Computed values

At the r²SCAN-D4/SMD//B3LYP-D4 with 12 explicit outer waters level, the acid dissociation [Sn(NH3)2(H2O)2]²⁺ ⇌ [Sn(NH3)2(OH)(H2O)]⁺ + H⁺ in water (remark: the same calculation in ωB97M-V/SMD missed its lab check; the method's mean absolute error on like measurements is 2.6 log units) shows a pKa (25 °C) of 0.8. At the r²SCAN+rVV10 level, a Si atom (in Cl5Si2; bonded to 3 Cl and Si) of reacted Si2Cl6 (split into Cl5Si2 (on O) and Cl (with no bond to the surface)) on OH-terminated amorphous HfO2 (6.7 OH nm⁻²) (adsorbate coverage of 0.84 per nm²) (remark: one small patch, and a learned potential made the glass; other products may be lower) shows a shortest Si-Cl bond distance of 2.04 Å, a distance from Si to its farthest bonded Cl neighbor of 2.07 Å, a r(Si-Si) of 2.36 Å and a height along the surface normal, measured from the adsorbate-free slab's topmost heavy atom of 0.6 Å. According to rev-vdW-DF2, a parallel bilayer of HfSe2 sliding from AbC AbC to AbC BcA stacking (atomic planes listed from the bottom, A/B/C for anions and a/b/c for cations) (remark: not checked against measurements) has an in-plane lattice parameter a constrained to the monolayer value of 3.734 Å. At the r²SCAN+rVV10 level, Zn and Zr co-doped wurtzite AlN (25% and 25% of cation sites, respectively) (cell and ions relaxed to zero stress, single Al24Zn12Zr12N48 SQS cell) shows a mass density ρ of 4.671 g/cm^3, an effective polar-mode frequency perpendicular to the c-axis of 547 cm-1 and an effective polar optical phonon frequency parallel to the c axis of 388 cm-1.